DFT results

a-InGaZnO4 at a low density of 4.75 g/cm³, Zn atom (with a share of the trapped electrons; neighbours O at 1.91 Å; nearest metal Zn at 2.35 Å; 4.54 Å from the defect) at an O vacancy holding one H (charge -1; as H on metal; the missing O was bonded to 1 In, 2 Ga and 1 Zn; nearest metals Ga at 1.9 Å, Ga at 2.2 Å, In at 2.3 Å, Ga at 2.9 Å and Zn at 3.0 Å)
functional: r²SCAN
remark: not checked against measurements; a learned potential made the glass; metals trap two of the electrons, and in HSE06 such forms are almost never as stable as charge +1; without the cell's charged background, about 0.2 eV higher per unit of positive charge; with the core hole its sign may differ
Zn 1s binding energy shift in the initial-state approximation, relative to the Zn mean in the pristine film: 0.92 eV
initial-state Zn 1s core-level shift (CLS) from the same atom's binding energy in the pristine structure: 0.07 eV